formula; symmetry; theory; onset of direct absorption at 1 per μm [eV]; calculated onset above band gap [eV]; onset of direct absorption at 10 per μm [eV]; direct absorption at 589 nm [per μm]; efficiency of an ideal solar cell 0.5 μm thick by direct absorption [%]
C16H28N6O18P4Zn2; #2; r²SCAN+rVV10 shifted to the HSE06 gap; 5.68; 0.26; 6.42; 0.00; 0.0
MnMoO4; #63; r²SCAN+U shifted to the HSE06 gap; 3.94; 0.11; 4.01; 0.00; 0.1
NaSr4Sb3O12; #14; r²SCAN shifted to the HSE06 gap; 4.52; 0.44; 5.02; 0.00; 0.0
NaTl3Nb4O9(PO4)2; #40; r²SCAN shifted to the HSE06 gap; 3.98; 0.25; 4.26; 0.00; 0.1